First-principles data

formula	space group	case	theory	remark	density of states within about 0.4 eV of the Fermi level [states/eV per atom]
MnP-type platinum monosilicide	-	-	r²SCAN+SOC	-	0.234
SnGe	Pmma	-	vdW-DF-cx	-	0.124
HfRh3	Pm-3m	Ta substituting for Hf, 1 in 8	rev-vdW-DF2	-	0.892
Ta2WMoN4	P-6m2	niobium dopant on a tungsten site, 1 of 4 replaced	r²SCAN	-	0.305
Hf3ZrN4	Pm-3m	neutral vacancy on the nitrogen sublattice (next to 4 Hf and 2 Zr), periodic cell with 32 atoms	r²SCAN	-	0.307
TaNb2N3	Amm2	sulfur dopant on a nitrogen site (next to 2 Nb and 4 Ta), dopant: S, 16.7%	PBEsol	-	0.191
rock-salt ScP	Fm-3m	neutral P vacancy, 32-atom cell	PBE	-	0.250
Ti3HfCN3	R3m	niobium dopant on a titanium site (site 1 of 3), biaxial ε∥ = +4.5% on (0001), doping level 1/12	PBEsol	-	0.369
ZrTiN2	R-3m	-	PBEsol	-	0.393
FeB-type hafnium monosilicide	Pnma	-	PBE	-	0.288
Ta3Ga2	P4/mbm	-	optB88-vdW	-	0.369
RhIr3O8	Cmmm	-	PBEsol	-	0.480
HfIr3	Pm-3m	-	PBEsol	-	0.732
Si7C	Amm2	antimony dopant on a silicon site (site 5 of 5), 1 of 28 replaced	LDA	doubtful	0.140
Ti2Ni2GePt	Pmn2_1	-	PBE	-	0.812
TaMoN2	P63/mmc	-	PBE	-	0.292
LaYNi2C4	Pmm2	-	PBE	-	0.375
ScTaNb2Re2	Imm2	-	r²SCAN	-	0.479
SrPd2Ge2	I4/mmm	arsenic dopant on a germanium site, dopant: As, 25%	LDA	-	0.524
1T-tantalum(IV) selenide	-	phosphorus dopant on a selenium site, biaxial ε∥ = -3% on (0001), 25% P	rev-vdW-DF2	-	0.443
Hf2SSe2Te	P3m1	neutral Se-on-Te antisite, 24-atom cell	RPBE	doubtful	0.112
niobium(III) nitride	P-3m1	-	AM05	-	0.314
PbCdTe2	R-3m	I substituting for Te, 1 in 14	LDA	doubtful	0.166
zirconium(III) nitride	P6_3/mmc	hafnium dopant on a zirconium site, dopant: Hf, 5.56%	PBEsol	-	0.262